Computed values

Crystal	Case	Method	Remark	Arrhenius activation energy for desorption of the gaseous product at 250 °C [eV]	log10(A<sub>des</sub> / s⁻¹) for the gaseous product at 250 °C	lg(k<sub>des</sub>/s⁻¹) for gaseous product desorption, T = 250 °C
a-Si<sub>3</sub>N<sub>4</sub> with 4.3 NH<sub>2</sub>/nm² and 4.3 NH/nm²	reaction Ru(tmm)(CO)3 → Ru(tmm)(CO)2* + CO (Ru(tmm)(CO)3 = tricarbonyl(trimethylenemethane)ruthenium) at a full inhibitor layer of phenol (bound by phenol → C6H5O* + H*; 1.7 per nm²), less one molecule per cell,, surface cell area 1.16 nm², p = 10 Pa	transition-state theory on r²SCAN+rVV10	not checked against measurements; its edge-sharing tetrahedra may be unusually reactive; one patch of a glass that a learned potential made; the slab has a lower form; with estimated vibrations	0.16	14.2	12.7